Calculated properties

compound & space group & system & method & a [Å] & lattice parameter c [Å] & density [g cm⁻³] & mean nearest-neighbour (NN) spacing [Å] & shortest Ca nearest-neighbour distance [Å] & maximum distance from Ca to its first-shell neighbors [Å] \\
\hline
SrCaCu$_{2}$As$_{2}$ & P-3m1 & under uniaxial strain of -1.5% in the [0001] direction & r2SCAN & 4.217 & 8.131 & 5.367 & 2.677 & 3.089 & 3.113 \\